Computed values

[DFT-HSE06] diamond cubic Si, tellurium–gold defect pair (Te(Si)–Au(Si)), charge 0, spin 1/2, about Cs symmetry, nucleus: Si with 4 Si at 2.36 to 2.37 Å, 5.9 Å from the atom with the most spin, mean of 2 alike (remark: the isotropic part lacks core polarization): principal ²⁹Si hyperfine value (smallest in size) = -24.9 MHz, principal ²⁹Si hyperfine value (middle in size) = -25.7 MHz, principal ²⁹Si hyperfine value (largest in size) = -38.5 MHz
[rev-vdW-DF2] Al(dmap)(CH3)2 adsorbed on Al-terminated Ni2Al3(10-11), dmap: 1-dimethylamino-2-propoxide: shortest bond from adsorbate Al to surface Al = 3.13 Å, shortest bond from adsorbate O to surface Al = 1.91 Å, longest Al-C bond length within the adsorbate = 1.99 Å, longest C-C bond length within the adsorbate = 1.54 Å, Al-O bond length within the adsorbate = 1.90 Å, C-O bond length within the adsorbate = 1.46 Å
[r2SCAN+rVV10] Ca single atom on a free-standing 1H-MoSe₂ monolayer with a single O-for-Se substitution in the top Se layer, where the adatom comes to rest from above, 2D periodic sheet model with 81 atoms: highest filled level relative to the vacuum (on the atom's side) = -3.55 eV, lowest empty level relative to the vacuum (on the atom's side) = -3.37 eV
[rev-vdW-DF2] reaction RhCl* → Rh* + Cl* on Si-terminated MnP-type RhSi(011) (axes b < a < c) precovered with 7.6 Cl per nm², lateral cell area: 1.58 nm² (remark: this method missed its lab check on clean surfaces' barriers; the surface itself rearranges; the layer rearranges into a higher form than its reference, and a lower one may exist; the barrier may be too high, as the path starts above the reactants' lowest state; no saddle, and the path may rise further): energy of the proposed path's top above the adsorbed reactant = 2.59 eV